DFT results

formula; space group; case; functional; remark; result
SiO2 on Si(001) (model 2); -; "Si atom (bonded to 3 O at 1.61 to 1.62 Å and 1 Si at 2.43 Å; 1.3 Å from the defect's centre; 4.4 Å into the amorphous SiO2 from the interface) at an O vacancy (charge 0; 3.9 Å into the amorphous SiO2 from the interface) in a stack"; HSE06 ΔSCF; "atoms' shifts narrowly missed their lab check; one small model of the interface; the frozen core made Si's shifts 12% too large in test molecules; includes this model's interface dipole"; Si 2p CLS vs. the average BE inside defect-free Si 3.23 eV
diamond cubic Si; Fd-3m; Pt on Si's site next to a vacancy of Si, charge -2, atom: Si with 3 Si at 2.37 to 2.46 Å and 1 Pt at 2.56 Å, 2.0 Å from the defect; PBEsol ΔSCF on r2SCAN geometries; "such values missed their lab check; one k-point can split like atoms by about 0.3 eV; the frozen core may make Si's shifts 10 to 20% too large"; Si 2p core-level binding energy shift from the defect-free crystal -0.47 eV
nitrided SiO2 on the polar faces of 4H-SiC; -; "Si atom (bonded to 1 H at 1.77 Å and 4 C at 1.90 to 1.94 Å; bonded to the added H; 6.5 Å into the 4H-SiC from the interface at the C face (000-1) of 4H-SiC) at interstitial H (charge -1; 7.1 Å into the 4H-SiC from the interface at the C face (000-1) of 4H-SiC) in a stack"; HSE06 ΔSCF; "atoms' shifts narrowly missed their lab check; one small model of the interface; the frozen core made Si's shifts 12% too large in test molecules"; Si 2p BE shift (reference: mean peak position inside defect-free 4H-SiC) -0.52 eV